We ran PBEsol on Ca2Ni2GaC [Immm] and found that its volume is 17 Å³/atom.
We ran r2SCAN on Pb2CN2Cl2 [No. 12] and found that its formation energy is -0.6 eV/atom.